Calculated properties

According to r2SCAN, a S interstitial in SrRh2B2 (space group Fddd) has a binding energy of one added S atom of -1.27 eV, a volume that one added S atom takes up of 14.2 Å³ and a change of the cell's net moment with one S atom added of 0.00 μB.
According to r2SCAN, Nd2FeCo17Si8 (space group Fmmm) (remark: 49% if the elements aren't told apart) has a share of the equilibrium shape on its main form of face of 25 %.
At the r2SCAN level, RbYTe2 (space group P6_3/mmc) shows a bulk modulus of 30 GPa.
According to r2SCAN, the Hf2Sb2H (001) surface (space group P-4m2) has a work function of 4.42 eV.
At the G0W0@r²SCAN level, MgHg2S3 (space group Imm2) (start: r²SCAN) shows a least direct gap by G0W0 from r2SCAN of 1.73 eV and an excess of the least direct gap over the band gap by G0W0 from r2SCAN of 0.00 eV.
According to PBEsol, TaAlB4 (space group P6/mmm) has a density of 7.92 g/cm³, an energy above competing phases of 31 meV/atom and a states at Fermi level of 0.13 per eV per atom.
According to r2SCAN, the WGe2 (102) surface (space group Pnma) has an adsorption energy of H by r2SCAN of -0.43 eV, an adsorption energy of N by r2SCAN of -1.15 eV and an adsorption energy of H less that of N by r2SCAN of 0.716 eV.
At the r2SCAN level, the MnCoAl5 (102) surface (space group P4/mmm) shows a work function of 4.32 eV.
At the r2SCAN level, Ag2AlBS4 (space group I-4) shows a formation energy of -0.62 eV per atom.
At the r2SCAN level, quadruple perovskite LaCu3Cr4O12 shows a bulk modulus of 228 GPa.
According to r2SCAN, RbAg3Al2 (space group P6/mmm) has a formation energy of 0.03 eV per atom.
According to r2SCAN, CaAg2Se2 (space group P-3m1) has a density of 5.94 g/cm³, an energy above competing phases of 14 meV/atom and a cohesive energy of 3.57 eV/atom.
According to r²SCAN+rVV10, Ge2Te3 (space group P-31m) has a volume of 29.6 Å³ per atom.
At the HSE06 level, SrGa2O4 (space group Ama2) shows a formation energy of -2.30 eV per atom.
According to r2SCAN, LaGaTeO6 (space group P-31c) has a density of 5.96 g/cm³, an energy above competing phases of -32 meV/atom and a cohesive energy of 5.14 eV/atom.
According to HSE06, Zn2GeTe4 (space group I-42m) has a formation energy of -0.37 eV per atom.
At the r2SCAN level, Ti5N2 (space group C2/c) shows a surface energy of the lowest termination of the easiest face at the N-rich limit of 2.22 J/m².
At the r²SCAN+U level, calcite-type ScBO3 shows a magnetic moment of 0.00 μB per atom.
At the HSE06 level, BaSr2CoO5 (space group I4/mcm) shows a largest atomic moment of 3.04 μB, a magnetisation of 0.00 T and a lead of parallel spins over the best other order of -5 meV per magnetic atom.
According to r²SCAN+rVV10, Cu2HgSiSeS3 (space group Cm) has a bulk modulus of 80 GPa.
According to r2SCAN, Ag16Hg8Ge7RuS32 (space group P1) has a volume of 23.1 Å³ per atom.
According to r2SCAN, MnIrO4 (space group Cmmm) has a mean surface energy of the equilibrium shape of 1.51 J/m², a share of the equilibrium shape on its main form of face of 38 %, a flatness of the equilibrium shape of 1.5, an elongation of the equilibrium shape of 1.09, a sphericity of the equilibrium shape of 0.89 and a formation energy of a 5 nm particle of -1.316 eV per atom.
According to BEEF-vdW, on RPBE's structures, the ScIr7 (111) surface (space group Fm-3m) has an adsorption energy of H by BEEF-vdW of -0.49 eV, an adsorption energy of CH3 by BEEF-vdW of 0.33 eV and an adsorption energy of H less that of CH3 by BEEF-vdW of -0.83 eV.
At the r2SCAN level, the Zn12TiGe5O24 (1-10) surface (space group P1) shows a surface energy of 1.10 J/m².
According to r2SCAN, a neutral Cd vacancy defect in Y2Au3Cd3 (space group R3m) has a change of the net moment by a vacancy of 0.00 μB.
At the r2SCAN level, Hf2ZrN4 (space group Pnma) shows a magnetic moment of 0.00 μB per atom.
According to HSE06 with spin-orbit coupling where it matters, over all directions, TaMo2O6 (space group P42/mnm) (remark: without spin-orbit coupling) has an electron effective mass of 1.08 electron masses.
At the RPBE level, the zinc blende GaN (110) surface shows an adsorption energy of C by RPBE of 3.78 eV.
According to r2SCAN, the In3AsS3 (11-1) surface (space group Cm) has a surface energy of 0.44 J/m².
At the r²SCAN, against HSE06's band edges level, Li on Zn's site in Sr2ZnS3 (space group Pnma) shows a defect's acceptor level, above the valence-band top of 0.59 eV and a defect's deepest level, from the nearer band edge of 0.59 eV.
According to r2SCAN, Gd4SiI5 (space group C2/m) has a magnetic moment of 0.00 μB per atom.
According to r2SCAN, a dilute Pt solute in Ta4Nb2C5 (space group C2/m) has a heat of solution of Pt of 2.70 eV, a heat of solution of Pt at saturation of 3.45 eV and a change of volume by one atom of Pt of 4.1 Å³.